Simulation summary

optB88-vdW run on AlBiS2 (space group C2/c) finished: K0 = 69 GPa
GGA-PBEsol run on Ba3CoN2O (space group P4/mmm) finished: K0 = 70 GPa
PET-OMat-S (machine-learned potential) run on BeBi4Ge2Zn (space group I-4) finished: K0 = 41 GPa
HSE06 hybrid DFT run on ZrMnPt (space group P4/nmm) (remark: not the ground state) finished: K0 = 128 GPa
MACE-MPA-0 (machine-learned potential) run on Ge2Lu2O7 (space group C2/m) finished: K0 = 142 GPa
PET-OMat-S (machine-learned potential) run on Sr2ZnAsBi (space group Cmc21) finished: K0 = 33 GPa
r2SCAN meta-GGA run on Al2GaN3 (space group Imm2) finished: K0 = 207 GPa
GGA-PBEsol run on CsK2Rb3Te4Tl2 (space group Pm) finished: K0 = 12 GPa
GGA-PBEsol run on Ag2La (space group I4/mmm) finished: K0 = 70 GPa
PET-MAD-S 1.6 (machine-learned potential) run on PbMg4Te2Se3 (space group Cm) finished: K0 = 34 GPa
GGA-PBEsol run on VHfTaC3 (space group Imm2) finished: K0 = 296 GPa
PET-MAD-S 1.6+D3(BJ) (machine-learned potential) run on Br6PdSr (space group R-3m) (remark: doubtful: it relaxed to a cell whose proportions differ from the given one's by over 8%) finished: K0 = 17 GPa